FeSi-type RuSi, under uniaxial strain of -1.5% in the [001] direction
functional: HSE06
atomic volume: 13 Å³ per atom

In2GaAlAs4 (indium gallium aluminum arsenide) (I-4, tetragonal)
functional: PBEsol
atomic volume: 25 Å³ per atom

AuInSb (P4/nmm)
functional: AM05
atomic volume: 24 Å³ per atom

HfVC (hafnium vanadium carbide) (Pmn21, orthorhombic)
functional: optB86b-vdW
atomic volume: 13 Å³ per atom